Simulation summary

## the gas-phase reaction PEt3 → PEt2 + Et
ωB97M(2)//PBE0-D3(BJ) results
bond dissociation energy at 298 K (as an enthalpy): 303.6 kJ mol⁻¹

## gas-phase reaction SbCl2(NMe2) → SbCl2 + NMe2
ωB97M-V//PBE0-D3(BJ) results
remark: not checked against measurements
bond dissociation energy at 298 K (as an enthalpy): 231.5 kJ mol⁻¹
reaction free energy at 298 K and 1 bar: 178 kJ mol⁻¹
reaction free energy at 500 K and 1 bar: 141 kJ mol⁻¹
reaction free energy at 700 K and 1 bar: 105 kJ mol⁻¹

## the gas-phase reaction Mo(vtms)(CO)5 → Mo(CO)5 + SiMe3(vinyl), vtms: vinyltrimethylsilane
ωB97M(2)//PBE0-D3(BJ) results
remark: this method missed its lab check
bond dissociation energy at 298 K (as an enthalpy): 136.3 kJ mol⁻¹

## the gas-phase reaction HfF2Cl2 → HfF2Cl + Cl
r2SCAN-D4//PBE0-D3(BJ) results
remark: not checked against measurements
bond dissociation energy at 298 K (as an enthalpy): 509.0 kJ mol⁻¹

## gas-phase reaction GeF4(PH3) → GeF4 + PH3
PBE0-D3(BJ) results
remark: not checked against measurements
bond dissociation energy at 298 K (as an enthalpy): 13.3 kJ mol⁻¹
reaction entropy at 298 K and 1 bar: 122 J/(mol K)

## the gas-phase reaction TaCl(OiPr)4 → Ta(OiPr)4 + Cl
PBE0-D3(BJ) results
bond dissociation energy at 298 K (as an enthalpy): 455.4 kJ mol⁻¹
reaction entropy at 298 K and 1 bar: 138 J/(mol K)

## gas-phase reaction CF3Cl → CF2Cl + F
CCSD(T)//PBE0-D3(BJ) results
bond dissociation energy at 298 K (as an enthalpy): 509.7 kJ mol⁻¹

## gas-phase reaction HfCp2Cl2 → HfCpCl2 + Cp
ωB97M-V//PBE0-D3(BJ) results
remark: not checked against measurements
bond dissociation energy at 298 K (as an enthalpy): 387.9 kJ mol⁻¹
reaction free energy at 298 K and 1 bar: 322 kJ mol⁻¹
reaction free energy at 500 K and 1 bar: 278 kJ mol⁻¹
reaction free energy at 700 K and 1 bar: 236 kJ mol⁻¹

## the gas-phase reaction Cu(acac)(CO) → Cu(acac) + CO, acac: acetylacetonato
CCSD(T)//PBE0-D3(BJ) results
bond dissociation energy at 298 K (as an enthalpy): 150.2 kJ mol⁻¹

## the gas-phase reaction Cu(hfac)(PH3) → Cu(hfac) + PH3, hfac: hexafluoroacetylacetonato
ωB97M-V//PBE0-D3(BJ) results
remark: this method missed its lab check
bond dissociation energy at 298 K (as an enthalpy): 140.1 kJ mol⁻¹
reaction free energy at 298 K and 1 bar: 104 kJ mol⁻¹
reaction free energy at 500 K and 1 bar: 77 kJ mol⁻¹
reaction free energy at 700 K and 1 bar: 50 kJ mol⁻¹

## the gas-phase reaction Mo(nPr)Cl5 → MoCl5 + nPr
ωB97M-V//PBE0-D3(BJ) results
remark: unsure, as CCSD(T) disagrees
bond dissociation energy at 298 K (as an enthalpy): 59.0 kJ mol⁻¹
reaction free energy at 298 K and 1 bar: -2 kJ mol⁻¹
reaction free energy at 500 K and 1 bar: -42 kJ mol⁻¹
reaction free energy at 700 K and 1 bar: -82 kJ mol⁻¹

## gas-phase reaction WOF4(NH2Me) → WOF4 + MeNH2
ωB97M-V//PBE0-D3(BJ) results
remark: this method missed its lab check
bond dissociation energy at 298 K (as an enthalpy): 116.1 kJ mol⁻¹
reaction free energy at 298 K and 1 bar: 70 kJ mol⁻¹
reaction free energy at 500 K and 1 bar: 38 kJ mol⁻¹
reaction free energy at 700 K and 1 bar: 8 kJ mol⁻¹

## gas-phase reaction Si(OMe)3(OiPr) → Si(OMe)3 + OiPr
ωB97M(2)//PBE0-D3(BJ) results
remark: not checked against measurements
bond dissociation energy at 298 K (as an enthalpy): 530.0 kJ mol⁻¹

## gas-phase reaction MgCp2(PMe3) → MgCp2 + PMe3
ωB97M(2)//PBE0-D3(BJ) results
remark: not checked against measurements
bond dissociation energy at 298 K (as an enthalpy): 27.5 kJ mol⁻¹

## gas-phase reaction In(guan) → In + guan, guan: N,N'-diisopropyl-2-dimethylamidoguanidinato
ωB97M-V//PBE0-D3(BJ) results
remark: not checked against measurements; unsure, as CCSD(T) disagrees; spin-orbit coupling is treated only roughly
bond dissociation energy at 298 K (as an enthalpy): 316.3 kJ mol⁻¹
reaction free energy at 298 K and 1 bar: 275 kJ mol⁻¹
reaction free energy at 500 K and 1 bar: 246 kJ mol⁻¹
reaction free energy at 700 K and 1 bar: 217 kJ mol⁻¹

## the gas-phase reaction Si(CF3)(NMe2)3 → Si(NMe2)3 + CF3
PBE0-D3(BJ) results
bond dissociation energy at 298 K (as an enthalpy): 362.8 kJ mol⁻¹
reaction entropy at 298 K and 1 bar: 190 J/(mol K)

## gas-phase reaction Al(mmp)3 → Al(mmp)2 + mmp, mmp: 1-methoxy-2-methyl-2-propoxo
r2SCAN-D4//PBE0-D3(BJ) results
remark: not checked against measurements
bond dissociation energy at 298 K (as an enthalpy): 482.1 kJ mol⁻¹

## gas-phase reaction B(tBu)3 → B(tBu)2 + tBu
r2SCAN-D4//PBE0-D3(BJ) results
remark: not checked against measurements
bond dissociation energy at 298 K (as an enthalpy): 263.9 kJ mol⁻¹

## gas-phase reaction SiCl4(CO) → SiCl4 + CO
ωB97M-V//PBE0-D3(BJ) results
remark: not checked against measurements; a ligand is only loosely held
bond dissociation energy at 298 K (as an enthalpy): 1.6 kJ mol⁻¹
reaction free energy at 298 K and 1 bar: -23 kJ mol⁻¹
reaction free energy at 500 K and 1 bar: -44 kJ mol⁻¹
reaction free energy at 700 K and 1 bar: -65 kJ mol⁻¹

## gas-phase reaction SiMe3(OMe) → SiMe2(OMe) + Me
r2SCAN-D4//PBE0-D3(BJ) results
bond dissociation energy at 298 K (as an enthalpy): 359.8 kJ mol⁻¹

## gas-phase reaction IrCp(CO)(N2) → IrCp(CO) + N2
r2SCAN-D4//PBE0-D3(BJ) results
remark: not checked against measurements; a ground state's spin is unsure
bond dissociation energy at 298 K (as an enthalpy): 143.7 kJ mol⁻¹

## the gas-phase reaction BI → B + I
ωB97M(2)//PBE0-D3(BJ) results
remark: not checked against measurements
bond dissociation energy at 298 K (as an enthalpy): 329.2 kJ mol⁻¹

## the gas-phase reaction Ti(NMe2)3(iPr-amd) → Ti(NMe2)3 + iPr-amd, iPr-amd: N,N'-diisopropylacetamidinato
ωB97M-V//PBE0-D3(BJ) results
remark: not checked against measurements
bond dissociation energy at 298 K (as an enthalpy): 370.7 kJ mol⁻¹
reaction free energy at 298 K and 1 bar: 302 kJ mol⁻¹
reaction free energy at 500 K and 1 bar: 254 kJ mol⁻¹
reaction free energy at 700 K and 1 bar: 208 kJ mol⁻¹

## gas-phase reaction AlMe3(NHMe2) → AlMe3 + HNMe2
r2SCAN-D4//PBE0-D3(BJ) results
remark: this method missed its lab check
bond dissociation energy at 298 K (as an enthalpy): 117.0 kJ mol⁻¹

## gas-phase reaction Ru(CO)4(thf) → Ru(CO)4 + THF, thf: tetrahydrofuran
CCSD(T)//PBE0-D3(BJ) results
bond dissociation energy at 298 K (as an enthalpy): 62.9 kJ mol⁻¹

## gas-phase reaction BCl2(OiPr) → BCl(OiPr) + Cl
ωB97M-V//PBE0-D3(BJ) results
remark: not checked against measurements
bond dissociation energy at 298 K (as an enthalpy): 510.6 kJ mol⁻¹
reaction free energy at 298 K and 1 bar: 468 kJ mol⁻¹
reaction free energy at 500 K and 1 bar: 439 kJ mol⁻¹
reaction free energy at 700 K and 1 bar: 410 kJ mol⁻¹

## the gas-phase reaction Mg(dmamp)2 → Mg(dmamp) + dmamp, dmamp: 1-dimethylamino-2-methyl-2-propoxo
r2SCAN-D4//PBE0-D3(BJ) results
remark: not checked against measurements
bond dissociation energy at 298 K (as an enthalpy): 443.5 kJ mol⁻¹

## gas-phase reaction Fe(C6H6)(C4H6) → Fe(C6H6) + butadiene, C4H6: butadiene
PBE0-D3(BJ) results
remark: not checked against measurements; the functionals disagree widely
bond dissociation energy at 298 K (as an enthalpy): 208.2 kJ mol⁻¹
reaction entropy at 298 K and 1 bar: 198 J/(mol K)

## gas-phase reaction ZnH(SMe) → ZnH + SMe
CCSD(T)//PBE0-D3(BJ) results
remark: not checked against measurements
bond dissociation energy at 298 K (as an enthalpy): 336.9 kJ mol⁻¹

## gas-phase reaction Ga(OEt)3 → Ga(OEt)2 + OEt
CCSD(T)//PBE0-D3(BJ) results
remark: not checked against measurements
bond dissociation energy at 298 K (as an enthalpy): 383.5 kJ mol⁻¹

## gas-phase reaction TiF2 → TiF + F
PBE0-D3(BJ) results
bond dissociation energy at 298 K (as an enthalpy): 604.9 kJ mol⁻¹
reaction entropy at 298 K and 1 bar: 119 J/(mol K)

## gas-phase reaction SnMe3(OSiMe3) → SnMe3 + OSiMe3
ωB97M(2)//PBE0-D3(BJ) results
remark: not checked against measurements
bond dissociation energy at 298 K (as an enthalpy): 430.8 kJ mol⁻¹